Simulation summary

According to PBEsol, Cu in place of an interfacial Ru atom in the RuAl(110)/Ti(0001) coincidence cell (1 solute per 1.26 nm², 10:18 surface unit cell match, twist angle 5.3°, Ti strain -2.2% and -4.2%) (remark: not checked against measurements; an idealized interface, with no sites tried inside the Ti) has a solute segregation energy to the energetically preferred site from a substitutional site in bulk RuAl (negative if bound) of 0.06 eV.

At the RPBE level, Si on the Al site at the coincidence interface between RuAl(110) and O-terminated α-quartz SiO2(0001) (areal solute density 1/1.26 nm⁻², commensurate 10:6 surface cells, θ = 0°, ε(SiO2) = 1.1%, -1%) (remark: not checked against measurements; an idealized interface, with no sites tried inside the SiO2; the partner has distorted; the host has moments that may be an artifact; the interface was relaxed in a higher electronic state) shows a solute segregation energy to the energetically preferred site from a substitutional site in bulk RuAl (negative if bound) of -0.05 eV.

According to RPBE, Al_Ru at the Σ5 (310)[001] STGB of CsCl-type RuAl (interface area per antisite atom A = 0.84 nm²) (remark: not checked against measurements) has a solute segregation energy to the energetically preferred site from a substitutional site in bulk RuAl (negative if bound) of -0.98 eV.

According to RPBE, Al substituting for Ru at the coincidence interface of RuAl(110) with Ta-terminated WC-type TaN(0001) (one antisite atom per 1.51 nm², matched at 6:10 surface cells, rotated by 24.7°, TaN strained by 1.6% and -0.5%) (remark: not checked against measurements; an idealized interface, with no sites tried inside the TaN) has a solute segregation energy to the energetically preferred site from a substitutional site in bulk RuAl (negative if bound) of 0.16 eV.

According to r2SCAN, Mn replacing Al at the coincidence heterointerface of RuAl(110) and the Si-terminated (111) face of 3C-SiC (substitution at the most open Al site, coverage one solute per 1.64 nm², 13 and 20 surface cells matched, relative rotation 16.1°, SiC strained 0.8% and -1.3%) (remark: not checked against measurements; an idealized interface, with no sites tried inside the SiC) has a solute segregation energy, referenced to a substitutional site in bulk RuAl (negative values favour segregation) of 0.12 eV.